Computed values

A15 Cr$_3$Ga by BLYP → magnetic moment 0.00 μB/atom